Computed values

Crystal  System  Theory  Remark  Hydrogen/deuterium rate ratio of the forward reaction at 125 °C  Hydrogen/deuterium rate ratio of the forward reaction at 400 °C
a regular Si-O bond near the interface of SiO2 on the polar faces of 4H-SiC  1.7 Å into the amorphous SiO2 from interface 1, the Si face, (0001), of 4H-SiC against SiO2, total charge 0, reaction: among the atoms of Si-O + HF, a step that breaks F-H and forms Si-F and O-H  r2SCAN + harmonic transition-state theory  one path at one site in one model; a more direct path may be much lower; only H's modes are counted, with one too many at the saddle; no tunnelling; not checked against measurements  1.6  1.3